Calculated properties

HSE06 gives MnNi4 (space group Immm) (remark: doubtful: it relaxed to a cell whose proportions differ from the given one's by over 8%) a density of states within about 0.2 eV of the Fermi energy of 0.236 states/eV per atom, a DOS spin polarization near EF of -9.58 % and a maximum atom-resolved spin moment of 4.039 μB. Experiment gives Ni0.8Mn0.2 (alloy) an ordered moment of 0.98 μB (for Mn, 96 K, in 20 kOe field, neutron diffuse scattering).
HSE12 predicts that HfCoCuAl (space group Pmm2) (on the lattice of TiCoCuAl) has a density of states within about 0.2 eV of the Fermi energy of 0.400 states/eV per atom and a mean carrier speed at the Fermi energy of 5.742 10⁵ m/s.
optB88-vdW gives perovskite Ti3AlC (ε_[110] = +2.25%, uniaxial) a density of states within about 0.2 eV of the Fermi energy of 0.648 states/eV per atom, a ΔE vs. the undeformed cell of 4.799 meV/atom and an applied uniaxial stress (σ > 0 for tension) of 4.703 GPa.
PBEsol gives antiperovskite La3InO (space group Pm-3m) (ε_[110] = +0.75%, uniaxial) a density of states within about 0.2 eV of the Fermi energy of 0.622 states/eV per atom, a ΔE vs. the undeformed cell of 0.451 meV/atom and an applied uniaxial stress (σ > 0 for tension) of 0.742 GPa.
vdW-DF-cx predicts that Ta2Nb3C2N3 (space group P-6m2) has a density of states within about 0.2 eV of the Fermi energy of 0.433 states/eV per atom.
r2SCAN gives trigonal BaSi2 (space group P-3m1) (-0.75% biaxial strain in the (10-10) plane) a density of states within about 0.2 eV of the Fermi energy of 0.297 states/eV per atom, a mean carrier speed at the Fermi energy of 5.700 10⁵ m/s, a ΔE vs. the undeformed cell of 1.017 meV/atom and an average in-plane normal stress (+ tensile, − compressive) of -0.742 GPa.
LDA predicts that Rb2NbF4 (space group I4/mmm) has a density of states within about 0.2 eV of the Fermi energy of 0.665 states/eV per atom.
r2SCAN predicts that Ti3S4Se2 (space group P3m1) has a density of states within about 0.2 eV of the Fermi energy of 0.174 states/eV per atom.
r2SCAN predicts that BaAgGa3 (space group I4mm) (+0.8% biaxial strain in the (001) plane) has a density of states within about 0.2 eV of the Fermi energy of 0.404 states/eV per atom, a ΔE vs. the undeformed cell of 0.615 meV/atom and an average in-plane normal stress (+ tensile, − compressive) of 0.623 GPa.
LDA gives Zr2Co (space group I4/mcm) a density of states within about 0.2 eV of the Fermi energy of 1.206 states/eV per atom.
HISS gives BaScAl (space group P4/nmm) a density of states within about 0.2 eV of the Fermi energy of 0.228 states/eV per atom.
LDA predicts that Pd3Au (space group I4/mmm) (remark: doubtful) has a density of states within about 0.2 eV of the Fermi energy of 1.656 states/eV per atom and a mean carrier speed at the Fermi energy of 2.363 10⁵ m/s.